First-principles data

- silicon-I, germanium on a lattice site complexed with zinc on a lattice site (GeSi–ZnSi), spin state with total moment 1 μB for defect charge -1 and 0 μB for defect charge -2: HISS (remark: such values missed their lab check) relaxation energy (charge -1, from the geometry of charge -2) 0.19 eV, Huang Rhys factor (charge -1, from the geometry of charge -2) 8.2, effective phonon energy (charge -1, along the -1/-2 configuration coordinate) 23 meV, relaxation energy (charge -2, from the geometry of charge -1) 0.23 eV, Huang Rhys factor (charge -2, from the geometry of charge -1) 8.1, effective phonon energy (charge -2, along the -1/-2 configuration coordinate) 28 meV
- zinc-blende GaP [F-43m], Hf on Ga's site, net spin 0 μB at charge +1 and 1 μB at charge 0: r2SCAN (remark: such values missed their lab check) relaxation energy (charge +1, from the geometry of charge 0) 0.08 eV, Huang Rhys factor (charge +1, from the geometry of charge 0) 3.5, effective phonon energy (charge +1, along the +1/0 configuration coordinate) 20 meV, relaxation energy (charge 0, from the geometry of charge +1) 0.08 eV, Huang Rhys factor (charge 0, from the geometry of charge +1) 3.4, effective phonon energy (charge 0, along the +1/0 configuration coordinate) 20 meV